When InGa3P4 (P3m1) is calculated with PBEsol, the calculated direct band gap is 0.754 eV.